TiMo<sub>2</sub>TaSi<sub>4</sub> (Pmm2), neutral Si vacancy (V<sub>Si</sub>) (next to 2 Mo, 6 Si, 2 Ta and 2 Ti), 32-atom simulation cell by DFT (PBEsol) → DOS near E<sub>F</sub> (about ±0.4 eV) 0.544 states/eV per atom